At the HSEsol level, a (010)-oriented LaCrS₃ surface (space group Pnma) (film thickness 3.8 Å) shows a magnetization M of 0.60 Bohr magnetons per atom.
At the r2SCAN level, BaEu₂NiO₅ (space group Immm) shows a magnetization M of 1.56 Bohr magnetons per atom.
According to r2SCAN, Ru₂CoNi₂Al₅ (space group P4/mmm) has a magnetization M of 0.05 Bohr magnetons per atom.
At the PBEsol level, a (110)-oriented Co₂Ge₃O₈ surface (space group C2/m) (film thickness 14.7 Å) shows a magnetization M of 0.46 Bohr magnetons per atom.
At the PBEsol level, a (001)-oriented Fe₃N₂ surface (space group Pnma) (film thickness 11.0 Å) shows a magnetization M of 1.08 Bohr magnetons per atom.
According to PBEsol, Hf₄Zr₄Ir₄CoNi₃ (space group P-43m) has a magnetization M of 0.05 Bohr magnetons per atom.
At the r2SCAN level, CrFe₂Al (space group F-43m) shows a magnetization M of 1.87 Bohr magnetons per atom. Experimentally, CrFe2Al (L2_1, Fm-3m) has a saturation moment per atom of 0.417 μB.
At the BEEF-vdW level, La₂Mn₅B₄ (space group Fmmm) shows a magnetization M of 0.83 Bohr magnetons per atom.
According to PBEsol+SOC, CoNi₄ (space group I4/m) has a magnetization M of 0.82 Bohr magnetons per atom.
According to HISS, a (100)-oriented Fe₈Co₂Si surface (space group C2/m) (film thickness 6.9 Å) has a magnetization M of 2.48 Bohr magnetons per atom.
At the HSE06 level, Co₅Pt₄ (space group I4/mmm) (remark: doubtful: the cells may be in different spin or electronic states, so their differences needn't come from the stated change) shows a magnetization M of 1.35 Bohr magnetons per atom.
According to r2SCAN, a (101)-oriented Hf₃Mn₂Fe surface (space group P4/mmm) (film thickness 11.8 Å) has a magnetization M of 0.43 Bohr magnetons per atom.
According to r2SCAN, Li3MnPt4Sn4 (space group P-43m) (remark: not the ground state) has a magnetization M of 0.33 Bohr magnetons per atom.
At the PBEsol level, W₄Mo₄CoNi (space group P1) shows a magnetization M of 0.16 Bohr magnetons per atom.
According to r2SCAN, a (110)-oriented FeCoAl₂ surface (space group Fm-3m) (film thickness 8.0 Å) has a magnetization M of 0.52 Bohr magnetons per atom.
At the HSEsol level, Fe₅Si (space group P4/mmm) shows a magnetization M of 2.22 Bohr magnetons per atom.
According to rVV10, a sheet of MnPd2O6 (space group P-31m) (2 layers) has a magnetization M of 0.33 Bohr magnetons per atom.
At the r2SCAN level, CsUAuSe3 (space group Cmcm) shows a magnetization M of 0.33 Bohr magnetons per atom.
At the HSE06 level, a (001)-oriented MnCoGe surface (space group Pnma) (film thickness 10.5 Å) shows a magnetization M of 1.60 Bohr magnetons per atom.
At the PBEsol level, a (100)-oriented Sr₂CoOsO₆ surface (space group I4/m) (film thickness 11.0 Å) (remark: doubtful) shows a magnetization M of 0.27 Bohr magnetons per atom.
At the HSEsol level, a (100)-oriented Co₃Pt surface (space group I4/mmm) (film thickness 5.4 Å) (remark: doubtful: the cells may be in different spin or electronic states, so their differences needn't come from the stated change) shows a magnetization M of 1.66 Bohr magnetons per atom.
According to r2SCAN, Fe5GaAl4 (space group P4/mmm) (remark: doubtful: it relaxed to a cell whose proportions differ from the given one's by over 8%) has a magnetization M of 1.05 Bohr magnetons per atom.
According to LDA, an isolated sheet of ZrV₂SnSe₈ (space group C2) (2 ML) has a magnetization M of 0.12 Bohr magnetons per atom.
At the v2-sregTM level, TiTaO₄ (space group P2/c) shows a magnetization M of 0.17 Bohr magnetons per atom.